Calculated properties

## cubic C3 O9 Y2 in I213, Li interstitial defect, at the chemical potential limit most favorable to the defect
r2SCAN with HSE06 band edges results
remark: further charges may be stable
formation energy with the Fermi level at midgap: 0.78 eV

## Ba2CaTe3 in P-3m1, K on Ba's site, in the growth that favours it most
r2SCAN+rVV10 with HSE06 band edges results
remark: further charges may be stable
formation energy with the Fermi level at midgap: -0.15 eV

## hexagonal Ca1 Cu1 Sb1 in P63/mmc, Cu monovacancy, at the chemical potential limit most favorable to the defect
r2SCAN with HSE06 band edges results
remark: Its formation energy is below zero at every Fermi level, so either the crystal takes up this defect in bulk, or a competing phase that would limit it isn't listed
formation energy with the Fermi level at midgap: -0.47 eV

## monoclinic As1 P3 Sn2 Zn2 in C2, As monovacancy, at the chemical potential limit most favorable to the defect
r2SCAN with HSE06 band edges results
formation energy with the Fermi level at midgap: 1.27 eV

## rhombohedral As1 Cd1 In1 S1 in R3m, Y incorporated on the Cd sublattice, at the chemical potential limit most favorable to the defect
r2SCAN+rVV10 with HSE06 band edges results
formation energy with the Fermi level at midgap: 1.04 eV

## GeNb2O6 in Cc, N on O's site, site 4a at 0.06 0.08 0.29, in the growth that favours it most
r2SCAN with HSE06 band edges results
formation energy with the Fermi level at midgap: 1.99 eV

## Mg3As2 in Ia-3, interstitial Mg, in the growth that favours it most
r2SCAN with HSE06 band edges results
remark: further charges may be stable
formation energy with the Fermi level at midgap: -0.37 eV

## LiTa3O8 in C2/c, Li on Ta's site, site 8f at 0.24 0.09 0.75, in the growth that favours it most
r2SCAN with HSE06 band edges results
formation energy with the Fermi level at midgap: 3.18 eV

## zircon-type LuVO4, O self-interstitial, at the chemical potential limit most favorable to the defect
r2SCAN with HSE06 band edges results
formation energy with the Fermi level at midgap: 2.57 eV

## triclinic ordered GeSe0.875S0.125 in P-1, H interstitial defect, at the chemical potential limit most favorable to the defect
r2SCAN+rVV10 with HSE06 band edges results
formation energy with the Fermi level at midgap: 1.55 eV

## CsTaB2O6 in Pmn21, O vacancy, site 2a at 0 0.04 0.38, in the growth that favours it most
r2SCAN with HSE06 band edges results
remark: further charges may be stable
formation energy with the Fermi level at midgap: -1.21 eV

## tetragonal Cd1 Mg2 S4 Zn1 in I-42m, N incorporated on the S sublattice, at the chemical potential limit most favorable to the defect
r2SCAN with HSE06 band edges results
formation energy with the Fermi level at midgap: 2.49 eV

## tetragonal Ag1 K1 O1 in I4/mmm, F incorporated on the O sublattice, at the chemical potential limit most favorable to the defect
r2SCAN with HSE06 band edges results
formation energy with the Fermi level at midgap: 2.28 eV

## CdIn2GeAs4 in I-42m, In vacancy, in the growth that favours it most
r2SCAN+rVV10 with HSE06 band edges results
remark: further charges may be stable
formation energy with the Fermi level at midgap: 2.08 eV

## trigonal Al1 Ge1 P1 in P3m1, As incorporated on the P sublattice, defect on 1c at 2/3, 1/3, 0.41, in the growth limit where it forms most readily
r2SCAN with HSE06 band edges results
formation energy with the Fermi level at midgap: 0.15 eV

## cubic As1 Na3 S3 in P213, S on the As site, at the chemical potential limit most favorable to the defect
r2SCAN with HSE06 band edges results
formation energy with the Fermi level at midgap: 0.86 eV